PBEsol run on Y5As (R-3m, #166) (remark: without LO-TO splitting) finished: highest phonon wavenumber at q = 0 (without LO–TO splitting) = 226 cm^-1
r2SCAN run on PbZrO3 (Pbam), +3% biaxial strain in the (001) plane finished: hole conductivity effective mass (directional harmonic mean) = 0.727 m₀, strain energy Es = 16.45 meV per atom, average of the two in-plane principal stresses (tension taken as positive) = 5.425 GPa
optB88-vdW run on Cd3SbBr3 (Pm-3m) finished: Hill-averaged Poisson ratio = 0.317, speed of sound (longitudinal, polycrystalline) = 3.402 km/s, polycrystalline transverse sound velocity = 1.761 km/s, Debye temperature from elastic constants = 190.3 K
LDA run on LaAg3Sb2 (P-3m1, #164), +2.25% shear deformation between [1-100] and [11-20] finished: calculated band-gap energy = 0.00 eV